Calculated properties

compound	space group	case	method	remark	substitution energy [eV]
In7P5As2	I-4m2	Pb substituting for In (site 2 of 4), 1 in 14	rev-vdW-DF2	doubtful	1.09
monoclinic CaYO2Cl	C2/m, No. 12	substitutional iodine on the chlorine site, 1 out of 6	HSE06	-	1.19